Simulation summary

amorphous SiO2 with 4.1 OH/nm², (ethylcyclopentadienyl)(pyrrolyl)ruthenium adsorbed on a full inhibitor layer of (dimethylamino)trimethylsilane (bound by SiMe3(NMe2) + H* → SiC3H9* + C2H7N; 2.8 per nm²), supercell area of 1.45 nm²; r2SCAN+rVV10 (remark: not checked against measurements; one patch of a glass that a learned potential made; the slab has a lower form); E_ads of the molecule (negative = bound) -0.62 eV
clean (100) surface of TiN, H2 adsorbed on a full inhibitor layer of benzotriazole (bound by benzotriazole → C6H4N3* + ½ H2; 5.0 per nm²), supercell area of 1.78 nm²; r2SCAN+rVV10 (remark: this method missed its lab check on layers' densities and losses); E_ads of the molecule (negative = bound) -0.17 eV